DFT results

DFT-r2SCAN gives the (10-12) face of Ga₂IrO₆ [P312] a surface energy per unit area of 0.92 J m-2. DFT-r2SCAN predicts that the (310) face of c-zirconium(IV) nitride [I-43d] (remark: may be polar) has a surface energy per unit area of 2.29 J m-2. DFT (LDA) gives the (110) face of Ti₂RuCu₂ [I4/mmm] a surface energy per unit area of 2.19 J m-2. DFT-r2SCAN gives the (0001) face of AuIrO₂ [R-3m] (remark: may be polar) a surface energy per unit area of 0.64 J m-2. DFT-r2SCAN predicts that the (0001) face of Li₂V₃AlC₂₈S₈ [R-3] has a surface energy per unit area of 0.05 J m-2. DFT-r2SCAN gives the (210) face of B20 manganese monogermanide a surface energy per unit area of 1.04 J m-2. r2SCAN+rVV10 predicts that the (120) surface of NaLaAu2As2 [Pnnm] has a surface energy per unit area of 0.89 J m-2. DFT-r2SCAN predicts that the (100) surface of Sr21Bi8Br18 [Fm-3m] (remark: may be polar) has a surface energy per unit area of 0.29 J m-2. DFT-r2SCAN gives the (0001) face of YCo [P6₃/mmc] a surface energy per unit area of 1.42 J m-2. r2SCAN+rVV10 gives the (103) face of MgInGaSe₄ [I-4] a surface energy per unit area of 0.68 J m-2. DFT-r2SCAN gives the (001) face of Sn₄Ge [Imma] a surface energy per unit area of 0.70 J m-2. DFT-r2SCAN gives the (11-20) face of chromium carbodiimide (Cr₂(CN₂)₃) [R-3c] a surface energy per unit area of 0.85 J m-2. r2SCAN+D4 predicts that the (201) face of YSbSe [P4/nmm] has a surface energy per unit area of 0.71 J m-2. r2SCAN+rVV10 gives the (100) face of Th₃As₄ [I-43d] (remark: may be polar) a surface energy per unit area of 1.36 J m-2. DFT-r2SCAN gives the (110) face of Hf₄CoPd₁₁ [C2/m] a surface energy per unit area of 1.97 J m-2. DFT-r2SCAN gives the (20-23) face of ScW₂Re₂C₄ [P6₃mc] (remark: perhaps lowered by a distortion) a surface energy per unit area of 2.79 J m-2. DFT-r2SCAN predicts that the (001) face of LiBe₄H₅(BH₄)₄ [P4/nmm] has a surface energy per unit area of 0.02 J m-2. DFT-r2SCAN predicts that the (110) face of PrTh₃ [Pm-3m] has a surface energy per unit area of 1.15 J m-2. DFT-r2SCAN gives the (211) face of Na₅BO₄ [I222] (remark: may be polar) a surface energy per unit area of 0.59 J m-2. DFT-r2SCAN gives the (100) face of La₄BiO₄I [Cmmm] a surface energy per unit area of 0.76 J m-2. DFT-r2SCAN gives the (110) surface of VMn [Pm-3m] a surface energy per unit area of 2.24 J m-2. DFT-r2SCAN gives the (331) face of Ba₂SrSeO₆ [Fm-3m] a surface energy per unit area of 1.00 J m-2. DFT-r2SCAN predicts that the (331) surface of Sm2Nb2O7 [Fd-3m] (remark: perhaps lowered by a distortion) has a surface energy per unit area of 1.07 J m-2. r2SCAN+rVV10 gives the (101) face of Mg₂CdTe₃ [Cc] a surface energy per unit area of 0.44 J m-2.